Computed values

1. Ti₃SiO (space group Cmcm, orthorhombic): r2SCAN meta-GGA percent change of axes for 1 percent of volume (a) 0.44, percent change of axes for 1 percent of volume (b) 0.35, percent change of axes for 1 percent of volume (c) 0.22
2. Sr₃SnSe₄ (space group Pmm2, orthorhombic): r2SCAN+rVV10 percent change of axes for 1 percent of volume (a) 0.30, percent change of axes for 1 percent of volume (b) 0.33, percent change of axes for 1 percent of volume (c) 0.38
3. CuAl2-type Cr₂B: r2SCAN meta-GGA percent change of axes for 1 percent of volume (a) 0.33, percent change of axes for 1 percent of volume (c) 0.34
4. Na₃TlO₂ (space group Pnma, orthorhombic): r2SCAN meta-GGA percent change of axes for 1 percent of volume (a) 0.30, percent change of axes for 1 percent of volume (b) 0.32, percent change of axes for 1 percent of volume (c) 0.39
5. monoclinic Fe₃Se₄ (space group C2/m, monoclinic): r2SCAN+rVV10 percent change of axes for 1 percent of volume (a) 0.50, percent change of axes for 1 percent of volume (b) 0.22, percent change of axes for 1 percent of volume (c) 0.44
6. Mg₂GeSiN₄ (space group Pmn2₁, orthorhombic): r2SCAN meta-GGA percent change of axes for 1 percent of volume (a) 0.33, percent change of axes for 1 percent of volume (b) 0.32, percent change of axes for 1 percent of volume (c) 0.35
7. HfNi₄P₂ (space group P4₂/mnm, tetragonal): r2SCAN meta-GGA percent change of axes for 1 percent of volume (a) 0.38, percent change of axes for 1 percent of volume (c) 0.25
8. Bi₄Te₃Se₃ (space group R3m, rhombohedral): r2SCAN+rVV10 percent change of axes for 1 percent of volume (a) 0.16, percent change of axes for 1 percent of volume (c) 0.68
9. orthorhombic LaGaO₃: r2SCAN meta-GGA percent change of axes for 1 percent of volume (a) 0.39, percent change of axes for 1 percent of volume (b) 0.38, percent change of axes for 1 percent of volume (c) 0.23
10. PtS (space group P42/mmc): r2SCAN meta-GGA percent change of axes for 1 percent of volume (a) 0.47, percent change of axes for 1 percent of volume (c) 0.05
11. TaV₂O₆ (space group Amm2, orthorhombic): r2SCAN+U percent change of axes for 1 percent of volume (a) 0.23, percent change of axes for 1 percent of volume (b) 0.33, percent change of axes for 1 percent of volume (c) 0.44
12. BaZn₂Al₂ (space group I4/mmm, tetragonal): r2SCAN meta-GGA percent change of axes for 1 percent of volume (a) 0.32, percent change of axes for 1 percent of volume (c) 0.35
13. Sc₃P (space group Pnma, orthorhombic): r2SCAN meta-GGA percent change of axes for 1 percent of volume (a) 0.17, percent change of axes for 1 percent of volume (b) 0.35, percent change of axes for 1 percent of volume (c) 0.48
14. BaSb₂Xe₅F₂₂ (space group Fmmm, orthorhombic): r2SCAN meta-GGA percent change of axes for 1 percent of volume (a) 0.46, percent change of axes for 1 percent of volume (b) 0.34, percent change of axes for 1 percent of volume (c) 0.20
15. CaCu5-type YCu₅: r2SCAN meta-GGA percent change of axes for 1 percent of volume (a) 0.36, percent change of axes for 1 percent of volume (c) 0.27
16. La₅CuBi₃ (space group P6₃/mcm, hexagonal): r2SCAN+rVV10 percent change of axes for 1 percent of volume (a) 0.26, percent change of axes for 1 percent of volume (c) 0.48
17. Ba₃LuRu₂O₉ (space group P6₃/mmc, hexagonal): r2SCAN meta-GGA percent change of axes for 1 percent of volume (a) 0.35, percent change of axes for 1 percent of volume (c) 0.29
18. EuCuP (space group P63/mmc): r2SCAN meta-GGA percent change of axes for 1 percent of volume (a) 0.26, percent change of axes for 1 percent of volume (c) 0.47
19. Ca2V2O7(O2) (space group C2/c): r2SCAN meta-GGA percent change of axes for 1 percent of volume (a) 0.44, percent change of axes for 1 percent of volume (b) 0.15, percent change of axes for 1 percent of volume (c) 0.55
20. Er₂ZnS₄ (space group Pnma, orthorhombic): r2SCAN meta-GGA percent change of axes for 1 percent of volume (a) 0.38, percent change of axes for 1 percent of volume (b) 0.35, percent change of axes for 1 percent of volume (c) 0.27
21. weberite-type Na₂Te₂O₇: r2SCAN meta-GGA percent change of axes for 1 percent of volume (a) 0.25, percent change of axes for 1 percent of volume (b) 0.28, percent change of axes for 1 percent of volume (c) 0.47
22. TaCo₂B₄ (space group Immm, orthorhombic): r2SCAN meta-GGA percent change of axes for 1 percent of volume (a) 0.33, percent change of axes for 1 percent of volume (b) 0.37, percent change of axes for 1 percent of volume (c) 0.29
23. CuC₂S₂O₆F₆ (space group P1̄, triclinic): r2SCAN+rVV10 percent change of axes for 1 percent of volume (a) 0.25, percent change of axes for 1 percent of volume (b) 0.40, percent change of axes for 1 percent of volume (c) 0.28
24. BiCuO2 (space group P21/m): r2SCAN+rVV10 percent change of axes for 1 percent of volume (a) 0.22, percent change of axes for 1 percent of volume (b) 0.16, percent change of axes for 1 percent of volume (c) 0.41